Simulation summary

* CdLa in R-3m: WC average DOS within approximately ±0.4 eV of the Fermi level 1.125 states/eV per atom